Computed values

cubic IrRh$_{7}$ (Fm$\bar{3}$m, No. 225) by hybrid DFT (HSE06) => Poisson's ratio ν$_{H}$ in the Hill approximation 0.248, polycrystalline longitudinal sound velocity 6.305 km/s, S-wave velocity of the polycrystalline material 3.651 km/s, Debye temperature (elastic) 506.1 K
cubic Rh$_{7}$Cd (Fm$\bar{3}$m, No. 225) by DFT (PBEsol) => Poisson's ratio ν$_{H}$ in the Hill approximation 0.283, polycrystalline longitudinal sound velocity 5.933 km/s, S-wave velocity of the polycrystalline material 3.264 km/s, Debye temperature (elastic) 448.7 K
cubic ZrGa$_{12}$ (Fm$\bar{3}$m, No. 225) by hybrid DFT (HSE06) => Poisson's ratio ν$_{H}$ in the Hill approximation 0.390
fluorite TiO$_{2}$ by DFT (r2SCAN) => Poisson's ratio ν$_{H}$ in the Hill approximation 0.343; vs experimental value: TiO2 (rutile, P42/mnm): Poisson's ratio = 0.27 (ceramic, fully dense)